tetragonal YPO$_4$ (100) with a tetragonal NbO$_2$ (100) overlayer; r2SCAN+rVV10 with HSE06 band edges; valence band offset E$_v$(NbO$_2$) − E$_v$(YPO$_4$): 3.81 eV; conduction band offset E$_c$(NbO$_2$) − E$_c$(YPO$_4$): -2.54 eV
Pmmn Ag3Sn(100) on Pmmn Cu3Al(001); r2SCAN+rVV10; work of separation: 2.24 J m-2; minimum interfacial distance: 2.57 angstrom; Φ(Ag$_3$Sn) − Φ(Cu$_3$Al): -0.31 eV
P63/mmc Ti3Al(20-21) on Pnnm RuAs2(010); r2SCAN+rVV10; minimum interfacial distance: 2.42 angstrom; interface dipole barrier: -0.90 eV
monoclinic MoO$_2$ (010)/tetragonal MgF$_2$ (101) stack; r2SCAN+rVV10 with HSE06 band edges (remark: this method failed a lab check: a barrier's change between two metals on one substrate); electron barrier height: 3.93 eV; hole barrier height: 5.70 eV
V contact to InP (001); r2SCAN; interfacial energy σ: -0.54 J m-2
ScSi contact to GaSb (110); r2SCAN; interfacial energy σ: 0.47 J m-2
Hf$_3$W on Al$_2$O$_3$; r2SCAN (remark: a learned potential made the glass); vacuum WF of the gate electrode with the dielectric removed: 3.443 eV; work of separation W$_{sep}$ without relaxation: 3.835 J m-2
largely disordered La$_3$Ru on ZrO$_2$, with 2 interfacial O atoms per nm²; r2SCAN (remark: a learned potential made the glass; this method failed its lab check); effective work function of the metal on the dielectric: 3.558 eV
ReSi contact to SiGe (110); r2SCAN; interfacial energy σ: 1.30 J m-2
6H SiC (10$\bar{1}$0) covered by orthorhombic V$_2$B$_3$ (010); r2SCAN+rVV10; minimum interfacial distance: 2.10 angstrom; interface dipole barrier: -1.40 eV
Pb$_3$Y on SiO$_2$; r2SCAN (remark: a learned potential made the glass); effective work function of the metal on the dielectric: 4.138 eV; vacuum WF of the gate electrode with the dielectric removed: 3.912 eV; work of separation W$_{sep}$ without relaxation: 0.207 J m-2
PtSi contact to Ge (110); r2SCAN; interfacial energy σ: 0.70 J m-2
Pnma PtSi(101) on P21/m ZrSe3(001); r2SCAN+rVV10; minimum interfacial distance: 2.42 angstrom; interface dipole barrier: 0.15 eV
junction between In$_x$Al$_{1-x}$P (x = 0.125) and In$_x$Al$_{1-x}$As (x = 0.0625), (001) orientation, at the in-plane lattice constant of GaAs; HSE06 + spin-orbit coupling; conduction band offset E$_c$(In$_{0.0625}$Al$_{0.9375}$As) − E$_c$(In$_{0.125}$Al$_{0.875}$P): 0.338 eV; valence band offset E$_v$(In$_{0.125}$Al$_{0.875}$P) − E$_v$(In$_{0.0625}$Al$_{0.9375}$As): -0.364 eV; computed energy gap of In$_{0.125}$Al$_{0.875}$P: 1.949 eV; computed energy gap of In$_{0.0625}$Al$_{0.9375}$As: 1.923 eV
cubic Lu$_2$O$_3$ (110) covered by cubic NbO (110); r2SCAN+rVV10 (remark: this method failed a lab check: work of separation); work of separation: 1.49 J m-2
Imm2 Cu2SnTe3(101) on P-62m CaAgAs(10-10); r2SCAN+rVV10; minimum interfacial distance: 2.36 angstrom; interface dipole barrier: 0.46 eV
PdGe contact to GaAs (001); r2SCAN with HSE06 band edges (remark: this method failed a lab check: a barrier's change between two contacts on one III–V crystal; this method failed a lab check: a barrier's change between two nitrides or other such compounds on Si or Ge); electron barrier height: 0.67 eV; hole barrier height: 0.55 eV
cubic YSb (100)/hexagonal SrAgP (10$\bar{1}$4) stack; r2SCAN+rVV10 with HSE06 band edges (remark: this method failed a lab check: a barrier's change between two metals on one substrate); electron barrier height: 0.99 eV; hole barrier height: -0.04 eV
Cr(110) on GaPO4(01−12) (berlinite structure); r2SCAN+rVV10 with HSE06 band edges; electron barrier height: 2.65 eV
Cd(0001) on AlF3(01−12) (rhombohedral trifluoride structure); r2SCAN+rVV10 with HSE06 band edges; electron barrier height: 1.22 eV
Fm-3m ScS(100) on Ibam SiSe2(010); r2SCAN+rVV10 (remark: this method failed a lab check: work of separation); work of separation: 0.38 J m-2
RuO$_2$ contact to Ge (110); r2SCAN with HSE06 band edges (remark: this method failed its lab check); electron barrier height: 0.57 eV; hole barrier height: 0.08 eV
MoSeS on HfS2; r2SCAN+rVV10 with HSE06 band edges (remark: this method failed a lab check: barrier for holes); valence band offset E$_v$(HfS$_2$) − E$_v$(MoSeS): -0.573 eV
tetragonal Mo$_5$Ge$_3$ (100) covered by orthorhombic CuTe (001); r2SCAN+rVV10; work of separation: 0.97 J m-2; minimum interfacial distance: 2.77 angstrom; Φ(CuTe) − Φ(Mo$_5$Ge$_3$): 0.35 eV